DFT results

According to r²SCAN, a neutral Nb vacancy in Nb2Ni3Si in P63/mmc (36-atom cell) has an average outward displacement of the defect's nearest neighbors of -0.042 angstrom and a maximum host-atom displacement of 0.270 angstrom.